Simulation summary

* In4Se5S (Cm): PET-OMat-S+D3(BJ) (machine-learned potential) lowest Γ-point phonon frequency excluding acoustic modes (imaginary reported as negative) 11.77 cm⁻¹
* Lu4SnC2P (P-6m2): WC electronic density of states near the Fermi level (within about 0.2 eV) 0.259 states/eV per atom